GeSi3C3Sn [Amm2], As substituting for C (4-fold site), 1 in 12 | DFT-LDA (remark: doubtful: it includes the strain energy of another functional's geometry) | substitution energy E_sub: 1.2 eV
HfTaSnSe6 [No. 156], point defect Al_Sn, 1 in 4 | SevenNet-l3i5 (machine-learned potential) (remark: doubtful: it includes the strain energy of another functional's geometry) | substitution energy E_sub: -1.1 eV
V6Ga2C [I4/mmm], (101) surface, 8.8 Å film | r2SCAN meta-GGA | computed band gap: 0.0 eV
NiB [Pnma] | rev-vdW-DF2 | mean density of states in a window of roughly ±0.4 eV centred on E_F: 0.420 states/eV per atom